Simulation summary

orthorhombic Mg<sub>5</sub>Zn<sub>6</sub> (#65)
functional: r²SCAN
ε″ (interband, 0.5 eV): 112
ε″ (interband, 0.75 eV): 55
ε″ (interband, 1 eV): 34
ε″ (interband, 1.25 eV): 28
ε″ (interband, 1.5 eV): 33
ε″ (interband, 2 eV): 33

orthorhombic Ca<sub>4</sub>Pt<sub>3</sub>Cu (#25)
functional: r²SCAN
ε″ (interband, 3 eV): 11
ε″ (interband, 5 eV): 5.2

Na3ScSb2Se6 (C2/m)
functional: r2SCAN + SOC
valence-band spin-splitting energy: 0.00 meV
valence-band spin-splitting coefficient α: 0.00 eV Å
spin splitting of the conduction band: 0.00 meV
conduction band spin splitting parameter α<sub>c</sub>: 0.00 eV Å

rhombohedral Cs<sub>2</sub>CeNp<sub>3</sub>O<sub>12</sub> (#166)
functional: HSE
computed min. direct gap: 3.51 eV

LaAgGa (Imm2)
functional: r²SCAN
remark: metallic, and in good metals electrons carry most of the heat
bulk/shear modulus ratio: 2.26
v<sub>l</sub>: 3.75 km/s
transverse speed of sound: 1.98 km/s
average sound velocity: 2.21 km/s
θ<sub>D</sub>: 229 K
minimum lattice thermal conductivity κ<sub>min</sub>: 0.52 W/(m K)

tetragonal Ag<sub>8</sub>Si (#139)
functional: r²SCAN
Re(ε) at 633 nm: -17
imaginary part of the dielectric function at 633 nm: 8.8

cubic CuAl<sub>5</sub>S<sub>8</sub> (#216)
functional: HSE
computed band-gap energy: 2.49 eV

NiSbF (Pmn21)
functional: r²SCAN
atomic volume: 16.9 Å3/atom

triclinic Ti<sub>2</sub>Ta<sub>4</sub>W (#2)
functional: r²SCAN
closest Ti–W contact distance: 2.71 Å
closest Ta–W contact distance: 2.77 Å

orthorhombic YAuGa<sub>2</sub> (#63)
functional: r²SCAN
minimum Ga–Ga interatomic distance: 2.55 Å
closest Au–Ga contact distance: 2.71 Å
closest Y–Ga contact distance: 3.02 Å

rhombohedral PaIO<sub>6</sub> (#148)
functional: r²SCAN
energy offset between the first and second valence bands: 0.00 eV

tetragonal Na<sub>2</sub>BaNpF<sub>8</sub> (#119)
functional: r2SCAN+U
EFG V<sub>zz</sub> (Ba): -6.05 ×10²¹ V/m²
quadrupole asymmetry parameter for barium: 0.00
Ba quadrupolar coupling magnitude: 34.5 MHz
highest ν<sub>NQR</sub>(Ba): 17.3 MHz
EFG V<sub>zz</sub> (F): 4.19 ×10²¹ V/m²
quadrupole asymmetry parameter for fluorine: 0.20

cubic Cs<sub>2</sub>HgCoCl<sub>6</sub> (#225)
functional: HSE
computed min. direct gap: 1.90 eV
computed band gap including spin-orbit coupling: 1.88 eV

SrAg2InGe (Imm2)
functional: r²SCAN
plasma frequency ω<sub>p</sub>: 4.55 eV
root mean square (RMS) electron velocity on the Fermi surface: 6.98 ×10⁵ m/s
ρλ: 18.5 ×10⁻¹⁶ Ω m²
minimum plasma frequency: 3.67 eV
largest principal plasma frequency: 5.49 eV
ρλ product along the best axis: 14.7 ×10⁻¹⁶ Ω m²

tetragonal Ti<sub>4</sub>SnSb (#107)
functional: r²SCAN
minimum Ti–Ti interatomic distance: 2.77 Å
closest Ti–Sb contact distance: 2.79 Å
closest Ti–Sn contact distance: 2.79 Å

Sc2ZrRu2 (Cmmm)
functional: r²SCAN
atomic volume: 19.7 Å3/atom

monoclinic NaLiHfO<sub>3</sub> (#15)
functional: r2SCAN shifted to the HSE06 gap
principal refractive index at 589 nm (axis close to the bc-plane normal): 1.84
RI at 589 nm (along b): 1.85
n at 589 nm along the indicatrix axis 9° from the crystallographic c axis: 1.90

hexagonal SrCuBi (#194)
functional: r2SCAN+rVV10
CIE 1976 lightness: 80
color coordinate a*: -4
CIELAB yellow-blue coordinate b*: 6
chroma C*: 7

orthorhombic CsZnScSe<sub>3</sub> (#63)
functional: r2SCAN+rVV10
electron effective mass along [100]: 0.49 m_e
electron mass parallel to the c-axis: 1.1 m_e
b-axis electron effective mass: 26 m_e

rhombohedral Y<sub>4</sub>MgAg<sub>2</sub>Zn (#166)
functional: r²SCAN
CIE 1976 lightness: 73
color coordinate a*: 2
CIELAB yellow-blue coordinate b*: 4
chroma C*: 5

hexagonal Mg<sub>3</sub>ReH<sub>7</sub> (#194)
functional: r²SCAN
electron eff. mass (ab plane): 1.0 m_e
electron mass parallel to the c-axis: 1.2 m_e

InGaSeS (P3m1)
functional: r2SCAN+rVV10
closest Ga–S contact distance: 2.40 Å
closest In–Se contact distance: 2.60 Å

orthorhombic germanium disulfide
functional: r2SCAN+rVV10
electron band mass: 1.90 m_e

orthorhombic SrHgGeSe<sub>4</sub> (#40)
functional: r2SCAN+rVV10
EFG V<sub>zz</sub> (Sr): -2.93 ×10²¹ V/m²
quadrupole asymmetry parameter for strontium: 0.86
Sr quadrupolar coupling magnitude: 21.6 MHz
highest ν<sub>NQR</sub>(Sr): 3.38 MHz
EFG V<sub>zz</sub> (Ge): -2.81 ×10²¹ V/m²
quadrupole asymmetry parameter for germanium: 0.81

trigonal CaSn(OH)<sub>2</sub>Br<sub>2</sub> (#156)
functional: r²SCAN
computed lowest direct bandgap including spin-orbit interaction: 3.44 eV

NiPd3Se4 (P42/m)
functional: r²SCAN
N(E<sub>F</sub>): 0.044 per eV per atom

trigonal CuNbF<sub>6</sub> (#163)
functional: r2SCAN shifted to the HSE06 gap
computed onset energy in excess of the band gap E<sub>g</sub>: 0.01 eV
lowest photon energy with direct absorption coefficient α<sub>dir</sub> ≥ 10 μm⁻¹: 2.03 eV
direct-transition absorption coefficient α(589 nm): 36 per μm
theoretical maximum power conversion efficiency of a 0.5 μm thick solar cell from direct absorption: 21.9 %

orthorhombic ScGaAl (#71)
functional: r²SCAN
ε″ (interband, 0.5 eV): 26
ε″ (interband, 0.75 eV): 26
ε″ (interband, 1 eV): 30
ε″ (interband, 1.25 eV): 29
ε″ (interband, 1.5 eV): 26
ε″ (interband, 2 eV): 20

monoclinic BaCu<sub>2</sub>SnS<sub>4</sub> (CBTS) (#5)
functional: r²SCAN
computed band-gap energy: 1.21 eV
observed: BaCu2SnS4 (phase not stated): band gap 2.0 eV (approximate experimental value)

CsCu2OsCl8 (C2/m)
functional: r2SCAN+rVV10
computed VBM-to-CBM gap of the insulating spin channel: 2.05 eV

monoclinic C<sub>11</sub>H<sub>16</sub>O<sub>2</sub> (#4)
functional: r2SCAN+rVV10
⟨q<sub>Bader</sub>⟩(C): 0.07 e
⟨q<sub>Bader</sub>⟩(H): 0.10 e
⟨q<sub>Bader</sub>⟩(O): -1.18 e

hexagonal BaCu<sub>2</sub>Ga<sub>3</sub> (#191)
functional: r²SCAN
EFG V<sub>zz</sub> (Ba): 8.09 ×10²¹ V/m²
quadrupole asymmetry parameter for barium: 0.00
Ba quadrupolar coupling magnitude: 46.2 MHz
highest ν<sub>NQR</sub>(Ba): 23.1 MHz
EFG V<sub>zz</sub> (Cu): -1.32 ×10²¹ V/m²
quadrupole asymmetry parameter for copper: 0.00